[r²SCAN] intermetallic Nb2WMo6(100) surface (space group C2/m, monoclinic), slab thickness = 6.1 Å: density of states within about 0.2 eV of the Fermi energy = 0.914 states/eV per atom
[r²SCAN+rVV10] Ti13Ni2 (space group P-1), (110) surface, 8.3 Å film: density of states within about 0.2 eV of the Fermi energy = 1.223 states/eV per atom
[r²SCAN+rVV10] intermetallic IrRhCoAl3(110) surface (space group P4mm, tetragonal), slab thickness = 4.2 Å (remark: doubtful): density of states within about 0.2 eV of the Fermi energy = 0.531 states/eV per atom
[LDA] scandium cobalt selenide Sc7Co2Se2 (space group Imm2, orthorhombic), (010)-oriented surface, slab thickness = 20.7 Å: density of states within about 0.2 eV of the Fermi energy = 0.965 states/eV per atom
[r²SCAN+SOC] intermetallic Pt5Cu2Ga(100) surface (space group Pbam, orthorhombic), slab thickness = 5.4 Å: density of states within about 0.2 eV of the Fermi energy = 0.897 states/eV per atom
[GGA-PBEsol] intermetallic Pd2Ni2Zn3(110) surface (space group R-3m, rhombohedral), slab thickness = 10.5 Å: density of states within about 0.2 eV of the Fermi energy = 0.516 states/eV per atom
[SCAN+rVV10] calcium nickel silicide CaNi4Si2 (space group P4_2/mnm, tetragonal), (001)-oriented surface, slab thickness = 7.2 Å: density of states within about 0.2 eV of the Fermi energy = 0.575 states/eV per atom
[GGA-PBEsol] intermetallic TaAu, slab cut parallel to the (101) plane, ~12 Å thick ({111} of the parent cubic lattice): density of states within about 0.2 eV of the Fermi energy = 0.738 states/eV per atom
[LDA] intermetallic Mg3Au2Ag2(0001) surface (space group R-3m, rhombohedral), slab thickness = 20.1 Å (remark: doubtful): density of states within about 0.2 eV of the Fermi energy = 0.261 states/eV per atom
[MGGAC] intermetallic Ca2Pd2In3(110) surface (space group C2/m, monoclinic), slab thickness = 8.0 Å (remark: doubtful): density of states within about 0.2 eV of the Fermi energy = 0.483 states/eV per atom
[r²SCAN] niobium molybdenum aluminum carbide Nb3MoAl2C2 (space group P3m1, trigonal), (11-20)-oriented surface, slab thickness = 4.6 Å: density of states within about 0.2 eV of the Fermi energy = 0.436 states/eV per atom
[r²SCAN+rVV10] SiTe (space group P-3m1, trigonal), two-dimensional (2D) nanosheet, number of layers: 4: density of states within about 0.2 eV of the Fermi energy = 0.101 states/eV per atom
[AM05] intermetallic AgIn3(11-20) surface (space group P-6m2, hexagonal), slab thickness = 9.7 Å (remark: doubtful): density of states within about 0.2 eV of the Fermi energy = 0.307 states/eV per atom
[v2-sregTM] intermetallic Ir2In3, slab cut parallel to the (0001) plane, ca. 11 Å thick, outermost indium exchanged for zinc: density of states within about 0.2 eV of the Fermi energy = 0.450 states/eV per atom
[r²SCAN+D3(BJ)-ATM+SOC] SrMgPt2Si2 (space group P-3m1), (10-10) surface, 11.0 Å film (remark: doubtful): density of states within about 0.2 eV of the Fermi energy = 0.469 states/eV per atom
[GGA-PBEsol] titanium silicide TiSi (space group Cmmm, orthorhombic), (010)-oriented surface, slab thickness = 8.3 Å: density of states within about 0.2 eV of the Fermi energy = 0.858 states/eV per atom
[HSE] intermetallic Y4AuAl3(110) surface (space group P4/mmm, tetragonal), slab thickness = 10.1 Å: density of states within about 0.2 eV of the Fermi energy = 0.461 states/eV per atom
[GGA-PBEsol] intermetallic Sr3Au2In7(100) surface (space group C2/m, monoclinic), slab thickness = 5.0 Å: density of states within about 0.2 eV of the Fermi energy = 0.665 states/eV per atom
[GGA-PBEsol] intermetallic MgPdGa(100) surface (space group I4mm, tetragonal), slab thickness = 6.5 Å (remark: doubtful): density of states within about 0.2 eV of the Fermi energy = 0.369 states/eV per atom
[r²SCAN] intermetallic MgSc2Ni (space group P4/mmm, tetragonal): density of states within about 0.2 eV of the Fermi energy = 0.699 states/eV per atom, mean Fermi velocity ⟨vF⟩ = 3.776 10⁵ m/s
[LDA] intermetallic TiCo(100) surface (space group Pnma, orthorhombic), slab thickness = 13.0 Å: density of states within about 0.2 eV of the Fermi energy = 0.841 states/eV per atom
[GGA-PBEsol] intermetallic MgRh2Ni (space group I-4m2, tetragonal): density of states within about 0.2 eV of the Fermi energy = 1.110 states/eV per atom, mean Fermi velocity ⟨vF⟩ = 1.997 10⁵ m/s, arithmetic mean of the Voigt and Reuss shear moduli = 80.76 GPa, Young's modulus E in the Hill approximation = 211.7 GPa, second-order elastic constant C11 = 244.2 GPa, second-order elastic constant C12 = 159.0 GPa
[HISS] intermetallic V4Rh(001) surface (space group C2/m, monoclinic), slab thickness = 10.5 Å: density of states within about 0.2 eV of the Fermi energy = 0.648 states/eV per atom
[GGA-PBEsol] Ta4CS5 (space group C2/m), (100) surface, 14.6 Å film: density of states within about 0.2 eV of the Fermi energy = 0.257 states/eV per atom